DFT results

[B2GP-PLYP-D3(BJ)//ωB97X-D3(BJ)] gas-phase dissociative electron attachment e⁻ + IrMeCl → IrMe + Cl⁻ (remark: not checked against measurements; a ground state's spin is unsure): thermochemical threshold energy at 0 K = -0.22 eV
[r²SCAN-D4//ωB97X-D3(BJ)] gas-phase dissociative electron attachment e⁻ + SnH(OMe)3 → Sn(OMe)3⁻ + H (remark: not checked against measurements): thermochemical threshold energy at 0 K = -0.17 eV
[r²SCAN-D4//ωB97X-D3(BJ)] the gas-phase dissociative electron attachment e⁻ + CuH(acac) → CuH + acac⁻, acac: acetylacetonato (remark: not checked against measurements): thermochemical threshold energy at 0 K = 0.22 eV
[B2GP-PLYP-D3(BJ)//ωB97X-D3(BJ)] Cl⁻ production by DEA to gas-phase TaCl2Br2 with TaClBr2 as the neutral fragment (remark: not checked against measurements; a ground state's spin is unsure): thermochemical threshold energy at 0 K = 1.04 eV
[r²SCAN-D4//ωB97X-D3(BJ)] electron-impact ion-pair formation from gas-phase RuCl(NH2) giving Ru(NH2)⁺ and Cl⁻ (remark: not checked against measurements): thermochemical threshold energy at 0 K = 7.94 eV
[CCSD(T)//ωB97X-D3(BJ)] the gas-phase ion-pair formation e⁻ + BHMe → BMe⁺ + H⁻ + e⁻ (remark: not checked against measurements): thermochemical threshold energy at 0 K = 11.18 eV
[ωB97M-V//ωB97X-D3(BJ)] gas-phase dissociative electron attachment e⁻ + PhOMe → Ph + OCH3⁻, parent molecule: anisole (remark: not checked against measurements): thermochemical threshold energy at 0 K = 2.84 eV
[PBE0-D3(BJ)//ωB97X-D3(BJ)] electron-impact ion-pair formation from gas-phase WCl5(OH2) giving WCl4(OH2)⁺ and Cl⁻ (remark: not checked against measurements): thermochemical threshold energy at 0 K = 6.84 eV
[CCSD(T)//ωB97X-D3(BJ)] the gas-phase dissociative ionization e⁻ + SnMe2(OH)2 → SnMe(OH)2 + CH3⁺ + 2 e⁻ (remark: not checked against measurements): thermochemical threshold energy at 0 K = 12.76 eV
[ωB97M-V//ωB97X-D3(BJ)] CH2FCF2⁺ formation from gas-phase CH2FCF3 (e⁻ + CH2FCF3 → CH2FCF2⁺ + F + 2e⁻), parent molecule: 1,1,1,2-tetrafluoroethane: thermochemical threshold energy at 0 K = 13.59 eV
[ωB97M-V//ωB97X-D3(BJ)] W⁻ formation via the gas-phase ion-pair process W(N2) + e → W⁻ + N2⁺ + e (remark: not checked against measurements; unsure, as CCSD(T) disagrees; includes a large, rough spin-orbit shift; a ground state's spin is unsure): thermochemical threshold energy at 0 K = 15.63 eV
[CCSD(T)//ωB97X-D3(BJ)] gas-phase dissociative ionization e⁻ + iPrOH → CH3CHOH + CH3⁺ + 2 e⁻, parent molecule: isopropanol: thermochemical threshold energy at 0 K = 13.48 eV
[PBE0-D3(BJ)//ωB97X-D3(BJ)] Cl atom elimination from SiCl2(SH) upon gas-phase electron capture to leave the SiCl(SH)⁻ anion (remark: not checked against measurements): thermochemical threshold energy at 0 K = 1.90 eV
[CCSD(T)//ωB97X-D3(BJ)] the gas-phase dissociative electron attachment e⁻ + SnCl2(NCMe) → SnCl(NCMe)⁻ (as loosely held pieces) + Cl, NCMe: acetonitrile (remark: not checked against measurements): thermochemical threshold energy at 0 K = 2.64 eV
[B2GP-PLYP-D3(BJ)//ωB97X-D3(BJ)] gas-phase dissociative electron attachment e⁻ + ZrCl3(OtBu) → ZrCl3⁻ + OtBu (remark: not checked against measurements; a ground state's spin is unsure; spin-contaminated): thermochemical threshold energy at 0 K = 4.04 eV
[r²SCAN-D4//ωB97X-D3(BJ)] gas-phase dissociative ionization e⁻ + AlMe(SiH3) → Al(SiH3) + CH3⁺ + 2 e⁻ (remark: not checked against measurements): thermochemical threshold energy at 0 K = 12.37 eV
[PBE0-D3(BJ)//ωB97X-D3(BJ)] gas-phase reaction e + GaCl2(PH3) → PH3⁺ + GaCl2 + 2e (remark: not checked against measurements): thermochemical threshold energy at 0 K = 10.23 eV
[r²SCAN-D4//ωB97X-D3(BJ)] electron-impact ion-pair formation from gas-phase IrCl(NH2) yielding IrCl⁺ and NH2⁻ (remark: not checked against measurements; a ground state's spin is unsure): thermochemical threshold energy at 0 K = 12.10 eV
[PBE0-D3(BJ)//ωB97X-D3(BJ)] gas-phase dissociative ionization e⁻ + InMe2(Me-amd) → InMe(Me-amd) + CH3⁺ + 2 e⁻, Me-amd: N,N'-dimethylacetamidinato (remark: not checked against measurements): thermochemical threshold energy at 0 K = 12.68 eV
[B2GP-PLYP-D3(BJ)//ωB97X-D3(BJ)] gas-phase dissociative ionization e⁻ + AlH(SMe) → AlH⁺ + SMe + 2 e⁻ (remark: not checked against measurements): thermochemical threshold energy at 0 K = 10.52 eV
[ωB97M-V//ωB97X-D3(BJ)] the gas-phase dissociative electron attachment e⁻ + V(vinyl)Cl3 → V(vinyl)Cl2 + Cl⁻ (remark: not checked against measurements; unsure, as CCSD(T) disagrees): thermochemical threshold energy at 0 K = -0.57 eV
[B2GP-PLYP-D3(BJ)//ωB97X-D3(BJ)] O⁻ production by DEA to gas-phase IrO3 with IrO2 as the neutral fragment (remark: not checked against measurements; spin-contaminated): thermochemical threshold energy at 0 K = 2.24 eV
[PBE0-D3(BJ)//ωB97X-D3(BJ)] the gas-phase dissociative ionization e⁻ + AlMe3(OMe2) → AlMe2(OMe2) + CH3⁺ + 2 e⁻ (remark: not checked against measurements): thermochemical threshold energy at 0 K = 13.52 eV
[ωB97M-V//ωB97X-D3(BJ)] gas-phase ion-pair formation e⁻ + GeH2(SMe2) → GeH2⁻ + Me2S⁺ + e⁻ (remark: not checked against measurements): thermochemical threshold energy at 0 K = 8.49 eV
[r²SCAN-D4//ωB97X-D3(BJ)] H atom elimination from Rh(O)H upon gas-phase electron capture to leave the RhO⁻ anion (remark: not checked against measurements): thermochemical threshold energy at 0 K = 1.17 eV
[PBE0-D3(BJ)//ωB97X-D3(BJ)] the gas-phase dissociative electron attachment e⁻ + nPrOH → CH3CH2CHOH + H⁻, parent molecule: 1-propanol (remark: not checked against measurements): thermochemical threshold energy at 0 K = 3.25 eV
[CCSD(T)//ωB97X-D3(BJ)] the gas-phase dissociative ionization e⁻ + CHClI → CHI + Cl⁺ + 2 e⁻ (remark: not checked against measurements; a ground state's spin is unsure; spin-contaminated): thermochemical threshold energy at 0 K = 16.53 eV
[PBE0-D3(BJ)//ωB97X-D3(BJ)] appearance of I⁺ from gas-phase IF under electron impact (co-products: F + 2 e⁻) (remark: not checked against measurements): thermochemical threshold energy at 0 K = 12.98 eV
[B2GP-PLYP-D3(BJ)//ωB97X-D3(BJ)] the gas-phase dissociative ionization e⁻ + AlF2Br → AlFBr + F⁺ + 2 e⁻ (remark: not checked against measurements): thermochemical threshold energy at 0 K = 23.90 eV
[r²SCAN-D4//ωB97X-D3(BJ)] electron-impact ion-pair formation from gas-phase BrF2 giving BrF⁺ and F⁻ (remark: not checked against measurements): thermochemical threshold energy at 0 K = 9.97 eV
[B2GP-PLYP-D3(BJ)//ωB97X-D3(BJ)] Ti⁻ + F channel of DEA to gaseous TiF (remark: not checked against measurements): thermochemical threshold energy at 0 K = 5.82 eV
[ωB97M-V//ωB97X-D3(BJ)] gas-phase EI fragmentation pathway TeO2Cl + e⁻ → TeOCl + O⁺ + 2e⁻ (remark: not checked against measurements): thermochemical threshold energy at 0 K = 16.08 eV